Simulation summary

crystal	system	method	remark	result
isolated slab with 6 metal-atom layers built from bulk P42/nmc ZrO₂ in the (110) orientation	orientation referred to a 3.6 Å × 3.6 Å × 5.2 Å cell, in-plane strain εxx = εyy = -3%, uncovered faces	PBEsol on r²SCAN+rVV10 geometries	not checked against measurements	parent-crystal energy at the film's strain, referenced to the bulk monoclinic P21/c phase at zero strain 144.4 meV per cation
CHCOH/Ir(211)	-	rev-vdW-DF2	-	closest C(ads)–Ir(surf) contact 2.08 Å; d(C–H) in the adsorbate 1.10 Å; internal C-C bond length of the adsorbate 1.46 Å; d(C–O) in the adsorbate 1.36 Å; d(O–H) in the adsorbate 0.98 Å
isolated system of one neutral vanadium atom and one neutral antimony atom	lowest state found, head-on (180° c.m. scattering), c.m. energies	scalar-relativistic LDA	not checked against measurements	closest-approach distance at 1000 eV 0.609 Å; closest-approach distance at 3000 eV 0.4271 Å
SiCl₂I₂ on tetragonal MoSi₂(112) with Si termination	-	rev-vdW-DF2	an adsorbate has partly split	closest I(ads)–Si(surf) contact 2.55 Å; longest Cl–Si bond in the adsorbed species 2.19 Å; longest Si–I bond in the adsorbed species 3.03 Å
splitting of Ge(SiH₃)₂(OH)-GeH₃ (a cluster standing in for SiGe) at its Ge-Ge bond by HF in water	3 extra explicit H2O, [etchant] = 1 M, direct route, no adduct	r²SCAN-D4/SMD//B3LYP-D4	this method missed its lab check; ωB97M-V's barriers for Ge and SiGe are far above those from measured etch rates	ΔG‡(25 °C, largest rise from reactants or any earlier minimum) 131.8 kJ mol⁻¹; log10 of the Eyring rate constant per bond (s⁻¹) at 25 °C and 1 M etchant -10.3
alpha-alumina	La_Al, charge +1, spin 1/2, about C1 symmetry, nucleus: Al with 6 O at 1.78 to 2.05 Å, 2.01 Å from the atom with the most spin	DD-PBE0 on HSE06 geometries	-	²⁷Al CQ 5.91 MHz; spin-up minus spin-down electron count in the atom's Voronoi cell -0.008 electrons
aqueous [Co(C₆H₅O₇)(OH)(H₂O)₂]²⁻ ion	octahedral, quartet, ligand bound by 1 alcohol OH and 2 carboxyl O, protonated at coordinated alcohol O; ligand, in any protonation state: citrate	B3LYP-D4/C-PCM with 12 explicit outer waters	-	mean cobalt–carboxyl oxygen bond length 2.122 Å; mean bond length from Co to the ligand's alcohol OH 2.170 Å; ⟨r(Co–OOH)⟩ 2.001 Å; ⟨r(Co–OH2)⟩ 2.188 Å; number of solute–outer water hydrogen bonds with the solute as donor 4; number of H-bonds accepted from outer-shell waters 11
dissociative attachment of a free electron to an isolated YF molecule producing Y and F⁻	-	B2GP-PLYP-D3(BJ)//ωB97X-D3(BJ)	not checked against measurements; an atom's spin-orbit lowering may be too small	0 K thermochemical limit for the reaction 3.57 eV
clean (110)-oriented InP surface	reaction AsH3(g) → AsH2* + H* (dissociative adsorption; AsH2 goes to the In atom and H to the P atom) at two top atoms that surface each other across a trough (bare In and bare P), 1.47 nm² supercell	rev-vdW-DF2//r²SCAN+rVV10	not checked against measurements	reactant adsorption energy (negative if bound) -0.53 eV; reaction energy relative to the separated reactants -0.66 eV
pristine Pt(111)	Mo atom (in MoO2; bonded to 2 O, and to 4 Pt of the surface) of the adsorbed product of the step MoO2Cl* → MoO2* + Cl* (earlier: MoO2Cl2 dissociates at its bond to Cl), surface coverage 0.94 nm⁻²	r²SCAN ΔSCF on r²SCAN+rVV10 geometries	not checked against measurements; the program warned about the relaxation's electronic state; the product may have lower forms; less sure for a transition metal in a compound	Mo 3d5/2 CLS (reference: Mo bonded to 2 O and 2 Cl in MoO₂Cl₂ gas, adsorbate-free surface WF added) -4.46 eV; initial-state Mo 3d5/2 binding-energy shift vs. Mo bound to 2 O and 2 Cl in MoO₂Cl₂(g), with the adsorbate-free surface's work function added -1.09 eV; final-state (screening) part of the Mo 3d5/2 shift (relative to Mo bonded to 2 O and 2 Cl in gaseous MoO2Cl2, after adding the adsorbate-free surface's work function) -3.37 eV
the reaction Mo(CH2CHCH2)4* → Mo(CH2CHCH2)3(CH2CHCH)* + H* on Mo(110)	-	rev-vdW-DF2	the barrier may be too low, as DFT didn't follow the whole path	C–H distance in the transition state, breaking bond 1.31 Å; ν_imag of the transition state (magnitude, slab frozen) 280 cm^-1; net QTAIM charge on the adsorbate in the transition state -1.75 e; zero-point energy contribution to the forward activation barrier -0.08 eV
bare RuAl (110) substrate	surface Ru atom (bonded to H, 6 Al and 4 Ru, and to C of the adsorbate; 0.1 Å above the adsorbate-free surface's top heavy atom; one of 2 alike) beside reacted GaMe3 (split into CH3Ga (on Ru), CH3 (on Ru) and CH3 (on Al and Ru)), surface coverage 1.00 nm⁻²	r²SCAN ΔSCF on r²SCAN+rVV10 geometries	its lab check passed, but had no case like this; other products may be lower	XPS chemical shift of Ru 3d5/2 from the substrate component 0.10 eV; ΔBE_initial(Ru 3d5/2) vs. substrate peak 0.21 eV; final-state contribution to the Ru 3d5/2 core-level shift relative to the substrate peak -0.11 eV
isolated system of one neutral antimony atom and one neutral lanthanum atom	ΔE = E_pair − ΣE_atom, lowest electronic state identified	scalar-relativistic ωB97M-V	not checked against measurements	interatomic potential at 1.4 Å 71.37 eV; interatomic potential at 1.5 Å 49.75 eV; interatomic potential at 1.6 Å 34.41 eV; interatomic potential at 1.8 Å 15.59 eV; interatomic potential at 2 Å 5.667 eV; interatomic potential at 2.2 Å 0.587 eV
gaseous Ru(cod)(CO)	name: carbonyl(1,5-cyclooctadiene)ruthenium	ωB97M-V without VV10//ωB97X-D3(BJ)	-	magnitude of the dipole moment 2.07 D
SiH₃N(CH₃)₂ + N₂H₄ → SiH₃NHNH₂ + HN(CH₃)₂ (gas-phase protonolysis)	-	transition-state theory with Eckart tunneling on ωB97M-V//ωB97X-D3(BJ)	this method missed its lab check on rates	decadic logarithm of the fraction of reactive collisions in the infinite-pressure limit at 100 °C -18.7; decadic logarithm of the fraction of reactive collisions in the infinite-pressure limit at 200 °C -16.1; decadic logarithm of the fraction of reactive collisions in the infinite-pressure limit at 300 °C -14.3; decadic logarithm of the fraction of reactive collisions in the infinite-pressure limit at 400 °C -13.0
aqueous oxidation of the Ge-Si bond of Ge(SiH3)(OH)2-SiH3 (a cluster model of SiGe) by peracetic acid with HF	3 further explicit waters, etchant at 1 mol/L, its parts already together, an alternative to the lowest path found, multistep oxidation	ωB97M-V/SMD//B3LYP-D4	this method missed its lab check; ωB97M-V's barriers for Ge and SiGe are far above those from measured etch rates	ΔG‡(25 °C, largest rise from reactants or any earlier minimum) 86.4 kJ mol⁻¹
w-AlN with 12.5% of the cation sites occupied by Mg and 12.5% by Hf (dopants in fully substituted c-axis columns)	σ = 0, Al₃₆Mg₆Hf₆N₄₈ supercell, monodomain	LDA	not checked against measurements	C11 332 GPa; C12 150 GPa; C13 122 GPa; C33 275 GPa; C44 105 GPa
gas-phase reaction BMe2(NH2) → BMe(NH2) + Me	-	CCSD(T)//PBE0-D3(BJ)	not checked against measurements	bond dissociation energy at 298 K (as an enthalpy) 431.0 kJ mol⁻¹
Si-N bond breaking in silicon nitride (modeled by the cluster Si(NHSiH₃)₂(OH)-NHSiH₃) by H2O with assistance from F⁻ in aqueous solution	3 added explicit waters, c(etchant) = 1 mol/L, along the associative path	r²SCAN-D4/SMD//B3LYP-D4	this method missed its lab check	Gibbs free energy of the product complex relative to the separated reactants at 25 °C -26.4 kJ mol⁻¹
bcc tantalum	Co_Ta	r2SCAN	-	m_loc (solute) 1.4 μB; change in total magnetic moment due to the defect 0.2 μB
2H-MoSe2 (P63/mmc) with Br on 1.56% of the Se sites (5.0×10²⁰ cm⁻³)	bulk layered crystal, periodic array of neutral dopants, at the undoped r2SCAN+rVV10 lattice, site symmetry 3m	r²SCAN+rVV10	not checked against measurements	mean radius R1 of the first coordination shell of Br 2.619 Å; Br off-centering distance 0.10 Å; mean undoped-host bond length at the substitution site 2.530 Å
one Br atom on free-standing monolayer 1H-WS2 with one S vacancy in the upper face	-	r²SCAN+rVV10	r2SCAN+rVV10 missed the one such barrier measured; bonds of the sheet break open; the atom probably desorbs more easily than it passes	barrier to pass through the sheet from where it lands (from above) 8.67 eV; barrier to pass through the sheet from where it lands (from below) 7.12 eV
NF₃ adsorbed on a bare TiSi₂ (C54) (001) slab	undissociated, 0.64 molecules/nm²	r²SCAN+rVV10	not checked against measurements; the thin slab distorts; the surface is metastable, as it has a lower form; at best metastable, as a reacted form is lower in r2SCAN+rVV10	energy of adsorption, negative when adsorption is favorable -0.57 eV
Nb(110) + 7.3 F nm⁻² (terrace)	etch step *NbO + *F → NbOF(g) (the Nb is an adatom, and takes F from the terrace), 1.23 nm² surface cell	rev-vdW-DF2//r²SCAN+rVV10	not checked against measurements; its electronic state is in doubt	ΔEr for forming the adsorbed products, before they desorb -0.02 eV; E_rxn to the adsorbed product (lowest-energy configuration found) -0.32 eV